[HSE06 hybrid DFT] Y7ScSi8 in C2/m, No. 12, distant pair (remark: doubtful: it includes the strain energy of another functional's geometry): defect–defect interaction energy (negative if attractive) = -0.004 eV